Calculated properties

* cinnabar-type HgO, P-on-O substitution, on 1 of 12 sublattice sites: rVV10 computed widest gap near the Fermi level 0.229 eV, computed gap between filled and empty levels 0.229 eV [expt.: undoped HgO (montroydite, Pnma): band gap = 1.9 eV]